Computed values

compound; case; theory; remark; result
V_Ga-H complex near the interface of Al2O3 on As-terminated In0.5Ga0.5As(001); 5.4 Å beneath the top (001) surface of In0.5Ga0.5As, As-terminated, in contact with Al2O3, interface 1; HISS; "one site in one model; a metastable level in HSE06; includes a wider rearrangement of the stack; the same calculation in HSE06 missed its lab check"; "Fermi level position above the In0.5Ga0.5As VBM where the stable charge state changes between +2 and +1 0.37 eV; Fermi level position above the In0.5Ga0.5As VBM where the stable charge state changes between +1 and 0 0.26 eV; Fermi level position above the In0.5Ga0.5As VBM where the stable charge state changes between 0 and -1 0.41 eV"
P substituting for In near the pseudomorphic In0.5Ga0.5As/InP(001) interface; 6.8 Å inside the InP layer from interface no. 1, 4-fold P coordination; HSE; "one site in one model; one charge is only metastable; this method missed its lab check"; "Fermi level position above the In0.5Ga0.5As VBM where the stable charge state changes between +1 and 0 0.59 eV; energy from the +1/0 defect transition level up to the In0.5Ga0.5As CBM -0.07 eV; Fermi level position above the InP VBM where the stable charge state changes between +1 and 0 1.05 eV; energy from the +1/0 defect transition level up to the InP CBM 0.27 eV; Fermi level position above the In0.5Ga0.5As VBM where the stable charge state changes between 0 and -1 1.27 eV; energy from the 0/-1 defect transition level up to the In0.5Ga0.5As CBM -0.75 eV"